Relaxed structures from a DFT study of Sn on Ni's site at the 1/2⟨110⟩ edge dislocation in Ni (Fm-3m)

They can include metastable forms and reference structures, such as a clean host or a free molecule. Learned potentials proposed many of the starting structures, and made any amorphous part.

The defect in the dipole's cell (Ni743Sn, net moment 475.7 μB), relaxed in RPBE with the first 504 atoms held:
744
Lattice="39.1815 0 0 0.065 24.6281 2.177 0 0 8.7077" pbc="T T T"
Ni 5.108 1.244 0.644
Ni 7.734 1.296 0.631
Ni 10.379 1.299 0.629
Ni 13.014 1.258 0.639
Ni 28.683 6.847 0.636
Ni 23.668 6.92 0.636
Ni 26.174 6.865 0.636
Ni 31.193 6.863 0.636
Ni 33.701 6.915 0.635
Ni 21.172 7.009 0.636
Ni 36.202 7.001 0.634
Ni 18.698 7.128 0.649
Ni 38.684 7.111 0.64
Ni 31.269 0.728 0.726
Ni 33.866 0.796 0.716
Ni 36.464 0.9 0.699
Ni 18.248 1.038 0.679
Ni 39.068 1.021 0.682
Ni 2.495 1.144 0.663
Ni 15.633 1.165 0.658
Ni 1.95 7.242 0.672
Ni 16.267 7.271 0.694
Ni 4.35 7.377 0.751
Ni 13.881 7.39 0.792
Ni 6.726 7.414 0.866
Ni 9.112 7.386 0.933
Ni 11.504 7.396 0.901
Ni 17.029 3.124 1.344
Ni 3.725 3.226 1.322
Ni 14.4 3.247 1.309
Ni 6.372 3.305 1.284
Ni 9.052 3.316 1.261
Ni 11.738 3.307 1.273
Ni 24.807 2.797 1.403
Ni 27.382 2.752 1.409
Ni 29.956 2.751 1.409
Ni 32.53 2.794 1.404
Ni 22.227 2.881 1.39
Ni 35.106 2.874 1.392
Ni 19.637 2.994 1.37
Ni 37.691 2.981 1.375
Ni 1.107 3.103 1.352
Ni 29.931 8.911 1.356
Ni 32.411 8.943 1.363
Ni 34.887 9.013 1.372
Ni 37.35 9.117 1.386
Ni 0.614 9.246 1.412
Ni 17.6 9.268 1.424
Ni 34.765 15.207 1.408
Ni 3.046 9.382 1.454
Ni 15.171 9.404 1.471
Ni 5.475 9.473 1.51
Ni 12.743 9.474 1.529
Ni 37.196 15.342 1.452
Ni 0.458 15.472 1.48
Ni 2.919 15.581 1.495
Ni 5.393 15.655 1.505
Ni 7.874 15.692 1.512
Ni 10.355 15.694 1.513
Ni 12.835 15.663 1.506
Ni 7.901 9.487 1.557
Ni 10.321 9.48 1.565
Ni 7.706 5.32 1.839
Ni 10.4 5.315 1.826
Ni 4.979 5.29 1.928
Ni 13.115 5.297 1.888
Ni 18.449 5.08 2.047
Ni 2.304 5.186 2.016
Ni 15.824 5.208 1.991
Ni 26.131 4.813 2.101
Ni 28.675 4.793 2.104
Ni 31.219 4.811 2.102
Ni 23.583 4.872 2.093
Ni 33.765 4.868 2.095
Ni 21.026 4.964 2.076
Ni 36.318 4.956 2.081
Ni 38.884 5.065 2.058
Ni 33.618 11.035 2.101
Ni 36.073 11.129 2.122
Ni 38.519 11.255 2.146
Ni 6.521 23.87 2.143
Ni 9.123 23.899 2.14
Ni 11.729 23.88 2.143
Ni 1.777 11.389 2.175
Ni 4.22 11.498 2.208
Ni 13.998 11.509 2.219
Ni 6.668 11.551 2.242
Ni 35.863 17.345 2.189
Ni 38.304 17.478 2.225
Ni 1.602 17.592 2.234
Ni 4.101 17.68 2.233
Ni 6.608 17.737 2.232
Ni 11.627 17.743 2.233
Ni 9.118 17.758 2.233
Ni 32.679 23.351 2.227
Ni 35.293 23.446 2.207
Ni 37.903 23.568 2.189
Ni 1.325 23.69 2.171
Ni 3.924 23.797 2.155
Ni 14.329 23.814 2.152
Ni 9.111 11.559 2.261
Ni 11.552 11.55 2.251
Ni 1.19 1.083 2.85
Ni 16.941 1.103 2.846
Ni 3.801 1.199 2.83
Ni 14.324 1.217 2.825
Ni 6.419 1.277 2.813
Ni 9.055 1.302 2.806
Ni 11.7 1.285 2.81
Ni 29.938 6.85 2.813
Ni 24.92 6.888 2.813
Ni 27.428 6.852 2.813
Ni 32.447 6.885 2.813
Ni 22.418 6.961 2.812
Ni 34.953 6.954 2.812
Ni 19.931 7.065 2.817
Ni 37.446 7.053 2.812
Ni 0.732 7.174 2.829
Ni 17.476 7.196 2.843
Ni 34.812 13.142 2.85
Ni 29.968 0.711 2.905
Ni 32.568 0.757 2.899
Ni 35.164 0.845 2.885
Ni 37.765 0.959 2.868
Ni 3.156 7.313 2.882
Ni 15.07 7.342 2.914
Ni 37.253 13.266 2.881
Ni 0.512 13.399 2.909
Ni 2.961 13.516 2.931
Ni 5.305 19.762 2.947
Ni 7.85 19.805 2.942
Ni 10.393 19.809 2.942
Ni 12.938 19.773 2.947
Ni 5.539 7.412 2.986
Ni 12.693 7.405 3.028
Ni 5.42 13.593 2.951
Ni 7.882 13.627 2.967
Ni 10.342 13.628 2.97
Ni 12.802 13.6 2.956
Ni 36.792 19.465 3.01
Ni 0.195 19.583 2.977
Ni 2.755 19.685 2.958
Ni 7.917 7.398 3.088
Ni 10.31 7.385 3.107
Ni 34.149 19.347 3.078
Ni 7.709 3.316 3.446
Ni 10.396 3.313 3.439
Ni 38.988 3.041 3.541
Ni 18.335 3.058 3.535
Ni 2.413 3.166 3.515
Ni 15.718 3.189 3.505
Ni 5.044 3.275 3.48
Ni 13.074 3.287 3.467
Ni 31.171 8.923 3.536
Ni 33.65 8.973 3.544
Ni 28.669 2.746 3.586
Ni 23.518 2.835 3.574
Ni 26.095 2.769 3.584
Ni 31.243 2.767 3.585
Ni 33.817 2.83 3.576
Ni 20.934 2.935 3.558
Ni 36.397 2.925 3.561
Ni 36.121 9.061 3.555
Ni 38.576 9.179 3.574
Ni 1.832 9.315 3.608
Ni 16.385 9.34 3.623
Ni 35.98 15.273 3.609
Ni 38.416 15.409 3.645
Ni 3.975 21.765 3.647
Ni 6.55 21.832 3.638
Ni 11.697 21.841 3.638
Ni 14.274 21.78 3.647
Ni 9.123 21.859 3.636
Ni 4.26 9.437 3.658
Ni 13.957 9.45 3.677
Ni 6.689 9.487 3.714
Ni 9.111 9.482 3.743
Ni 11.531 9.481 3.729
Ni 1.686 15.53 3.666
Ni 4.155 15.623 3.677
Ni 6.633 15.678 3.686
Ni 9.115 15.697 3.69
Ni 11.595 15.683 3.687
Ni 35.373 21.423 3.711
Ni 37.983 21.548 3.684
Ni 1.394 21.666 3.663
Ni 9.055 5.318 4.001
Ni 11.751 5.312 4.023
Ni 6.346 5.315 4.052
Ni 14.48 5.262 4.12
Ni 19.742 5.019 4.241
Ni 37.598 5.008 4.248
Ni 0.997 5.125 4.218
Ni 17.145 5.144 4.201
Ni 3.63 5.245 4.156
Ni 24.858 4.838 4.275
Ni 27.404 4.798 4.28
Ni 29.947 4.797 4.28
Ni 32.491 4.835 4.277
Ni 22.306 4.915 4.263
Ni 35.04 4.909 4.266
Ni 32.387 11.005 4.269
Ni 34.847 11.077 4.288
Ni 37.297 11.19 4.31
Ni 0.557 11.322 4.337
Ni 34.66 17.274 4.329
Ni 2.625 23.747 4.339
Ni 5.222 23.839 4.325
Ni 15.63 23.765 4.337
Ni 7.821 23.89 4.318
Ni 10.426 23.895 4.318
Ni 13.029 23.852 4.323
Ni 2.998 11.449 4.368
Ni 5.444 11.532 4.402
Ni 12.774 11.536 4.413
Ni 15.22 11.467 4.377
Ni 7.89 11.559 4.431
Ni 10.331 11.557 4.436
Ni 37.078 17.414 4.389
Ni 0.359 17.538 4.409
Ni 2.849 17.64 4.411
Ni 5.354 17.713 4.409
Ni 12.881 17.723 4.41
Ni 7.863 17.752 4.409
Ni 10.373 17.755 4.41
Ni 33.986 23.393 4.394
Ni 36.598 23.506 4.375
Ni 39.206 23.63 4.357
Ni 18.248 1.038 5.032
Ni 39.068 1.021 5.036
Ni 2.495 1.144 5.017
Ni 5.109 1.244 4.998
Ni 15.633 1.165 5.012
Ni 7.734 1.296 4.985
Ni 10.379 1.299 4.983
Ni 13.014 1.258 4.993
Ni 28.683 6.847 4.99
Ni 23.668 6.92 4.989
Ni 26.174 6.865 4.99
Ni 31.193 6.863 4.99
Ni 33.701 6.915 4.989
Ni 21.172 7.009 4.99
Ni 36.202 7.001 4.988
Ni 18.698 7.128 5.003
Ni 38.684 7.111 4.994
Ni 1.95 7.242 5.026
Ni 16.267 7.271 5.048
Ni 33.589 13.097 5.01
Ni 36.033 13.2 5.043
Ni 31.269 0.728 5.08
Ni 33.866 0.796 5.069
Ni 36.464 0.9 5.053
Ni 4.35 7.376 5.105
Ni 13.881 7.39 5.146
Ni 38.473 13.333 5.073
Ni 1.735 13.461 5.097
Ni 4.189 13.56 5.118
Ni 6.651 13.615 5.137
Ni 9.112 13.63 5.148
Ni 11.572 13.618 5.142
Ni 14.032 13.571 5.123
Ni 1.477 19.636 5.143
Ni 4.031 19.727 5.128
Ni 6.578 19.788 5.12
Ni 9.122 19.812 5.119
Ni 11.665 19.796 5.121
Ni 6.726 7.414 5.22
Ni 35.48 19.403 5.214
Ni 38.089 19.525 5.168
Ni 9.112 7.386 5.287
Ni 11.504 7.395 5.255
Ni 6.372 3.305 5.638
Ni 9.051 3.316 5.615
Ni 11.738 3.307 5.626
Ni 22.227 2.881 5.744
Ni 35.106 2.874 5.746
Ni 19.637 2.994 5.724
Ni 37.691 2.981 5.728
Ni 1.107 3.103 5.706
Ni 17.029 3.124 5.698
Ni 3.725 3.226 5.675
Ni 14.4 3.247 5.663
Ni 29.931 8.911 5.71
Ni 32.411 8.943 5.716
Ni 34.887 9.013 5.726
Ni 37.35 9.117 5.739
Ni 24.807 2.797 5.757
Ni 27.382 2.752 5.762
Ni 29.956 2.751 5.763
Ni 32.53 2.794 5.758
Ni 0.614 9.246 5.765
Ni 17.6 9.268 5.778
Ni 3.046 9.382 5.808
Ni 15.171 9.404 5.825
Ni 34.765 15.207 5.761
Ni 37.196 15.342 5.806
Ni 0.458 15.472 5.834
Ni 2.919 15.581 5.849
Ni 0.1 21.609 5.85
Ni 2.686 21.719 5.832
Ni 5.263 21.803 5.819
Ni 12.985 21.815 5.818
Ni 7.837 21.851 5.813
Ni 10.41 21.855 5.814
Ni 5.475 9.473 5.864
Ni 7.901 9.487 5.911
Ni 10.321 9.48 5.919
Ni 12.743 9.474 5.883
Ni 5.393 15.655 5.858
Ni 7.874 15.692 5.866
Ni 10.355 15.694 5.867
Ni 12.835 15.663 5.86
Ni 34.06 21.365 5.905
Ni 36.681 21.485 5.874
Ni 7.706 5.32 6.193
Ni 10.4 5.315 6.18
Ni 13.115 5.297 6.241
Ni 15.824 5.208 6.345
Ni 4.98 5.29 6.282
Ni 23.583 4.872 6.447
Ni 33.765 4.868 6.449
Ni 21.026 4.964 6.43
Ni 36.318 4.956 6.435
Ni 18.449 5.08 6.401
Ni 38.884 5.065 6.412
Ni 2.304 5.186 6.37
Ni 26.131 4.813 6.455
Ni 28.675 4.793 6.458
Ni 31.219 4.811 6.456
Ni 33.618 11.035 6.455
Ni 36.073 11.129 6.476
Ni 38.519 11.255 6.5
Ni 1.777 11.389 6.529
Ni 35.863 17.345 6.543
Ni 37.903 23.568 6.542
Ni 1.325 23.69 6.525
Ni 3.924 23.797 6.508
Ni 14.329 23.814 6.506
Ni 6.521 23.87 6.497
Ni 9.123 23.899 6.494
Ni 11.729 23.88 6.496
Ni 4.22 11.498 6.562
Ni 13.998 11.509 6.572
Ni 6.668 11.551 6.596
Ni 9.111 11.559 6.614
Ni 11.552 11.55 6.605
Ni 38.304 17.478 6.579
Ni 1.602 17.592 6.588
Ni 4.101 17.68 6.587
Ni 6.608 17.737 6.586
Ni 11.627 17.743 6.587
Ni 9.118 17.758 6.587
Ni 32.679 23.351 6.581
Ni 35.293 23.446 6.561
Ni 35.164 0.845 7.239
Ni 37.765 0.959 7.222
Ni 1.19 1.083 7.204
Ni 16.941 1.103 7.2
Ni 3.801 1.199 7.184
Ni 14.324 1.217 7.179
Ni 6.419 1.277 7.167
Ni 9.056 1.302 7.16
Ni 11.699 1.285 7.164
Ni 29.938 6.85 7.167
Ni 24.92 6.888 7.167
Ni 27.428 6.852 7.167
Ni 32.447 6.885 7.167
Ni 22.418 6.961 7.166
Ni 34.953 6.954 7.166
Ni 19.931 7.065 7.171
Ni 37.446 7.053 7.167
Ni 0.732 7.174 7.183
Ni 17.476 7.196 7.197
Ni 3.156 7.313 7.236
Ni 34.812 13.142 7.204
Ni 37.253 13.266 7.235
Ni 29.968 0.711 7.259
Ni 32.568 0.757 7.253
Ni 15.07 7.342 7.268
Ni 5.539 7.412 7.34
Ni 0.512 13.399 7.263
Ni 2.961 13.516 7.285
Ni 5.42 13.593 7.305
Ni 7.882 13.627 7.321
Ni 10.342 13.628 7.324
Ni 12.802 13.6 7.31
Ni 0.195 19.583 7.331
Ni 2.755 19.685 7.312
Ni 5.305 19.762 7.3
Ni 7.85 19.805 7.296
Ni 10.393 19.809 7.296
Ni 12.938 19.773 7.301
Ni 7.917 7.398 7.442
Ni 12.694 7.405 7.382
Ni 34.149 19.347 7.432
Ni 36.792 19.465 7.364
Ni 10.31 7.385 7.461
Ni 5.044 3.275 7.834
Ni 7.709 3.316 7.8
Ni 10.396 3.314 7.793
Ni 13.074 3.287 7.821
Ni 28.669 2.746 7.94
Ni 23.518 2.835 7.928
Ni 26.095 2.769 7.938
Ni 31.243 2.767 7.939
Ni 33.817 2.83 7.93
Ni 20.934 2.935 7.912
Ni 36.397 2.925 7.915
Ni 38.988 3.041 7.895
Ni 18.335 3.058 7.889
Ni 2.413 3.167 7.869
Ni 15.718 3.19 7.859
Ni 31.171 8.923 7.89
Ni 33.65 8.973 7.898
Ni 36.121 9.061 7.909
Ni 38.576 9.179 7.928
Ni 1.832 9.315 7.962
Ni 16.385 9.34 7.977
Ni 4.26 9.437 8.012
Ni 13.957 9.45 8.031
Ni 35.98 15.273 7.963
Ni 38.416 15.409 7.999
Ni 1.686 15.53 8.02
Ni 4.155 15.623 8.031
Ni 6.633 15.678 8.04
Ni 9.115 15.697 8.045
Ni 11.595 15.683 8.042
Ni 37.984 21.548 8.038
Ni 1.394 21.666 8.017
Ni 3.975 21.765 8.001
Ni 6.55 21.832 7.992
Ni 11.697 21.841 7.992
Ni 14.274 21.78 8.001
Ni 9.123 21.859 7.99
Ni 6.689 9.487 8.068
Ni 9.111 9.482 8.098
Ni 11.531 9.481 8.083
Ni 35.373 21.423 8.065
Ni 6.346 5.315 8.406
Ni 9.054 5.318 8.355
Ni 11.751 5.312 8.377
Ni 3.63 5.245 8.51
Ni 14.48 5.262 8.474
Ni 24.858 4.838 8.629
Ni 27.404 4.798 8.634
Ni 29.947 4.797 8.635
Ni 32.491 4.835 8.631
Ni 22.306 4.915 8.617
Ni 35.04 4.909 8.62
Ni 19.742 5.019 8.595
Ni 37.598 5.008 8.602
Ni 0.997 5.125 8.572
Ni 17.145 5.144 8.556
Ni 32.387 11.005 8.623
Ni 34.847 11.077 8.642
Ni 37.297 11.19 8.664
Ni 0.557 11.322 8.691
Ni 2.998 11.449 8.722
Ni 15.22 11.467 8.731
Ni 34.66 17.274 8.683
Ni 37.078 17.414 8.743
Ni 33.986 23.393 8.749
Ni 36.598 23.506 8.729
Ni 39.206 23.63 8.711
Ni 2.625 23.747 8.694
Ni 5.222 23.839 8.679
Ni 15.63 23.765 8.691
Ni 7.821 23.89 8.672
Ni 10.426 23.895 8.672
Ni 13.029 23.852 8.677
Ni 5.444 11.532 8.757
Ni 12.774 11.536 8.767
Ni 7.89 11.559 8.785
Ni 10.331 11.557 8.79
Ni 0.359 17.538 8.763
Ni 2.85 17.64 8.765
Ni 5.354 17.713 8.763
Ni 12.881 17.723 8.764
Ni 7.863 17.752 8.763
Ni 10.373 17.755 8.764
Ni 33.589 13.097 9.364
Ni 36.033 13.2 9.397
Ni 38.473 13.333 9.427
Ni 1.735 13.461 9.452
Ni 4.189 13.56 9.472
Ni 6.651 13.615 9.491
Ni 9.112 13.63 9.502
Ni 11.572 13.618 9.496
Ni 14.032 13.571 9.477
Ni 38.089 19.525 9.522
Ni 1.477 19.636 9.497
Ni 4.031 19.727 9.482
Ni 6.578 19.788 9.475
Ni 9.121 19.812 9.473
Ni 11.665 19.796 9.475
Ni 35.48 19.403 9.569
Ni 36.681 21.485 10.228
Ni 0.1 21.609 10.204
Ni 2.686 21.719 10.186
Ni 5.263 21.803 10.173
Ni 12.985 21.815 10.173
Ni 7.837 21.851 10.168
Ni 10.41 21.855 10.168
Ni 34.06 21.365 10.259
Ni 26.063 0.738 0.724
Ni 28.67 0.712 0.729
Ni 23.459 0.808 0.713
Ni 20.854 0.916 0.698
Ni 25.093 15.078 1.339
Ni 24.971 8.942 1.366
Ni 27.45 8.909 1.357
Ni 22.497 9.015 1.377
Ni 20.039 9.126 1.393
Ni 32.342 15.125 1.35
Ni 22.61 15.153 1.395
Ni 20.189 15.337 1.445
Ni 17.754 15.483 1.475
Ni 15.301 15.593 1.493
Ni 28.747 17.216 1.936
Ni 26.404 17.189 1.981
Ni 31.111 17.194 1.988
Ni 23.775 11.031 2.107
Ni 26.236 10.98 2.087
Ni 28.696 10.971 2.075
Ni 31.157 10.985 2.083
Ni 21.32 11.128 2.128
Ni 33.476 17.215 2.102
Sn 23.929 17.299 2.091
Ni 18.878 11.27 2.152
Ni 16.44 11.409 2.183
Ni 21.439 17.338 2.186
Ni 19.057 17.49 2.22
Ni 16.611 17.607 2.232
Ni 14.127 17.693 2.233
Ni 27.42 23.325 2.241
Ni 30.054 23.309 2.239
Ni 24.777 23.372 2.225
Ni 22.148 23.47 2.207
Ni 19.537 23.584 2.188
Ni 16.93 23.709 2.17
Ni 27.48 13.042 2.79
Ni 29.922 13.043 2.789
Ni 25.035 13.054 2.821
Ni 32.366 13.066 2.815
Ni 27.366 0.718 2.904
Ni 24.761 0.767 2.895
Ni 22.158 0.857 2.883
Ni 19.55 0.978 2.867
Ni 22.586 13.13 2.856
Ni 20.148 13.273 2.882
Ni 17.707 13.415 2.91
Ni 15.259 13.53 2.934
Ni 20.628 19.489 3.028
Ni 18.041 19.602 2.985
Ni 15.484 19.703 2.96
Ni 26.039 19.308 3.194
Ni 28.726 19.287 3.217
Ni 31.428 19.288 3.182
Ni 23.265 19.483 3.155
Ni 26.21 8.922 3.538
Ni 28.69 8.907 3.533
Ni 23.733 8.974 3.548
Ni 26.286 15.113 3.505
Ni 28.708 15.12 3.478
Ni 31.127 15.115 3.502
Ni 21.266 9.068 3.561
Ni 18.817 9.196 3.583
Ni 23.851 15.111 3.596
Ni 33.553 15.155 3.557
Ni 21.42 15.276 3.612
Ni 18.983 15.422 3.64
Ni 16.534 15.545 3.663
Ni 14.069 15.633 3.677
Ni 32.74 21.32 3.747
Ni 22.032 21.478 3.726
Ni 19.441 21.569 3.69
Ni 16.853 21.685 3.665
Ni 27.398 21.302 3.783
Ni 30.073 21.289 3.78
Ni 24.733 21.358 3.752
Ni 27.533 17.212 4.133
Ni 29.917 17.21 4.129
Ni 32.288 17.189 4.22
Ni 25.005 11.002 4.274
Ni 27.465 10.976 4.256
Ni 29.925 10.976 4.254
Ni 22.546 11.076 4.296
Ni 20.099 11.201 4.316
Ni 17.66 11.341 4.343
Ni 25.165 17.179 4.289
Ni 22.709 17.297 4.373
Ni 20.301 17.428 4.385
Ni 17.853 17.554 4.408
Ni 15.375 17.655 4.411
Ni 26.097 23.34 4.409
Ni 28.735 23.308 4.419
Ni 31.369 23.322 4.412
Ni 23.463 23.412 4.392
Ni 20.833 23.533 4.381
Ni 18.23 23.65 4.358
Ni 28.7 13.044 4.962
Ni 23.81 13.082 5.028
Ni 26.257 13.051 4.981
Ni 31.142 13.05 4.976
Ni 21.368 13.207 5.047
Ni 26.062 0.735 5.077
Ni 28.667 0.708 5.082
Ni 23.459 0.806 5.066
Ni 20.857 0.911 5.051
Ni 18.927 13.346 5.072
Ni 16.484 13.477 5.098
Ni 14.209 19.743 5.13
Ni 16.761 19.655 5.148
Ni 21.932 19.434 5.243
Ni 19.33 19.544 5.181
Ni 24.66 19.326 5.322
Ni 32.793 19.306 5.309
Ni 27.384 19.291 5.386
Ni 30.072 19.286 5.388
Ni 24.971 8.944 5.72
Ni 27.45 8.911 5.711
Ni 22.498 9.017 5.731
Ni 20.04 9.129 5.747
Ni 25.071 15.121 5.725
Ni 27.497 15.121 5.663
Ni 29.916 15.117 5.661
Ni 32.339 15.126 5.704
Ni 22.635 15.211 5.773
Ni 20.201 15.348 5.801
Ni 17.76 15.485 5.829
Ni 15.304 15.594 5.847
Ni 15.561 21.737 5.833
Ni 26.052 21.313 5.937
Ni 31.41 21.296 5.943
Ni 23.381 21.38 5.898
Ni 20.743 21.507 5.887
Ni 18.146 21.628 5.855
Ni 28.732 21.291 5.962
Ni 28.721 17.218 6.292
Ni 31.102 17.194 6.341
Ni 26.236 10.986 6.44
Ni 28.696 10.972 6.429
Ni 31.157 10.985 6.436
Ni 23.935 17.225 6.442
Ni 26.341 17.204 6.355
Ni 23.775 11.034 6.463
Ni 21.321 11.136 6.481
Ni 18.877 11.268 6.504
Ni 16.439 11.408 6.536
Ni 33.473 17.216 6.455
Ni 21.511 17.35 6.521
Ni 19.533 23.587 6.546
Ni 16.928 23.71 6.525
Ni 19.086 17.491 6.574
Ni 16.62 17.607 6.586
Ni 14.129 17.693 6.587
Ni 27.41 23.315 6.591
Ni 30.053 23.308 6.593
Ni 24.774 23.366 6.573
Ni 22.153 23.458 6.56
Ni 27.482 13.045 7.143
Ni 29.923 13.043 7.142
Ni 24.76 0.767 7.25
Ni 22.157 0.857 7.236
Ni 19.553 0.974 7.219
Ni 22.586 13.143 7.212
Ni 25.036 13.065 7.181
Ni 32.367 13.066 7.168
Ni 20.142 13.268 7.234
Ni 27.365 0.717 7.257
Ni 17.704 13.412 7.262
Ni 15.258 13.529 7.287
Ni 18.046 19.6 7.339
Ni 15.486 19.702 7.314
Ni 23.309 19.366 7.443
Ni 20.638 19.475 7.382
Ni 26.041 19.318 7.522
Ni 31.428 19.287 7.535
Ni 28.728 19.29 7.573
Ni 28.71 15.12 7.833
Ni 26.21 8.921 7.891
Ni 28.691 8.906 7.886
Ni 23.733 8.974 7.902
Ni 21.266 9.066 7.914
Ni 18.816 9.194 7.937
Ni 26.292 15.119 7.862
Ni 31.128 15.115 7.854
Ni 23.854 15.158 7.915
Ni 33.554 15.155 7.91
Ni 21.408 15.262 7.957
Ni 18.978 15.416 7.993
Ni 16.531 15.543 8.016
Ni 14.069 15.633 8.03
Ni 19.449 21.562 8.045
Ni 16.854 21.684 8.02
Ni 27.391 21.303 8.133
Ni 30.073 21.29 8.133
Ni 32.74 21.32 8.101
Ni 22.071 21.433 8.068
Ni 24.713 21.362 8.084
Ni 25.152 17.228 8.511
Ni 27.531 17.213 8.482
Ni 29.917 17.211 8.478
Ni 25.006 10.998 8.627
Ni 27.468 10.971 8.608
Ni 29.927 10.973 8.607
Ni 22.546 11.072 8.647
Ni 32.288 17.188 8.572
Ni 22.698 17.263 8.593
Ni 20.095 11.192 8.668
Ni 17.658 11.339 8.696
Ni 20.301 17.413 8.729
Ni 23.461 23.413 8.745
Ni 20.845 23.518 8.727
Ni 18.232 23.647 8.711
Ni 17.853 17.551 8.757
Ni 15.375 17.654 8.763
Ni 26.092 23.339 8.762
Ni 28.733 23.307 8.77
Ni 31.369 23.323 8.765
Ni 26.267 13.032 9.33
Ni 28.706 13.037 9.315
Ni 31.145 13.048 9.33
Ni 23.81 13.083 9.367
Ni 21.355 13.179 9.394
Ni 18.922 13.34 9.425
Ni 16.482 13.476 9.452
Ni 19.338 19.536 9.534
Ni 14.21 19.742 9.483
Ni 16.764 19.653 9.501
Ni 21.954 19.415 9.578
Ni 24.727 19.43 9.63
Ni 27.388 19.3 9.739
Ni 30.076 19.286 9.741
Ni 32.794 19.305 9.663
Ni 27.511 15.105 10.014
Ni 29.924 15.113 10.014
Ni 20.757 21.499 10.231
Ni 18.15 21.625 10.207
Ni 15.562 21.736 10.186
Ni 26.075 21.34 10.31
Ni 28.736 21.295 10.315
Ni 31.411 21.296 10.297
Ni 23.382 21.403 10.262
